SiTeS (P-1) by r²SCAN+rVV10 → calculated energy band gap 1.47 eV
Cu3SiTe4 (#121), (001)-oriented surface by r²SCAN+rVV10 → surface energy per unit area 0.50 J/m²
Ti2VO4 (Imma) by HSEsol → calculated energy band gap 1.80 eV
LaRuSn2 (Cmcm) by r²SCAN → compression modulus 92 GPa
hexagonal Mn3Ge by r²SCAN → energy lowering from the most stable collinear to a non-collinear spin structure 113.2 meV per magnetic atom, frozen-geometry noncollinear (NCL) energy gain 117.4 meV per magnetic atom, energy gain of noncoplanar order over the lowest coplanar or collinear state 0.0 meV per magnetic atom, energy gain of the lowest magnetic state found (collinear or noncollinear) over the trial's own order 113.2 meV per magnetic atom, relative spin angle θ for the closest neighbors that are not collinear 120 deg, net magnetization per magnetic atom after relaxation of the spin directions 0.00 Bohr magnetons
β-VTeO4 by HSE06 → calculated energy band gap 3.49 eV
FeSi-type RuSi (P213) by r²SCAN → mean atomic volume 13.0 Å3/atom
scheelite-type BaMoO4 (I41/a) by r²SCAN → r2SCAN electronic dielectric constant 3.38
Mn5Ge (#65) by r²SCAN (remark: the magnetic order is undecided) → site magnetic moment (max.) 3.72 Bohr magnetons, saturation magnetic polarisation Js 0.33 T, unsigned degree of spin polarisation at EF 2 %
Al2CS (#166) by diffusion Monte Carlo on cohesion (with LDA's fixed nodes) → cohesive energy E_coh from diffusion quantum Monte Carlo 5.17 eV/atom
Ni3ScSi2 (#191) by r²SCAN → shear modulus of elasticity 99 GPa, elastic modulus (E) 250 GPa
Co6Si2B (P-62m) by r²SCAN → compression modulus 230 GPa
SrRbBO3 (#194) by diffusion Monte Carlo on cohesion (with LDA's fixed nodes) → cohesive energy E_coh from diffusion quantum Monte Carlo 5.488 eV/atom
TeBr2 (P1), (021) surface by r²SCAN+rVV10 → surface energy per unit area 0.18 J/m²
SrBaS2 (#123), (110)-oriented surface by r²SCAN → E_vac − E_VBM 4.43 eV
Gd2SrO4 (#62) by r²SCAN (remark: not an altermagnet) → transport spin polarization for the optimal current direction 0.00 %, maximum altermagnetic splitting ΔE_max 0.00 eV, average AM spin splitting 0.000 eV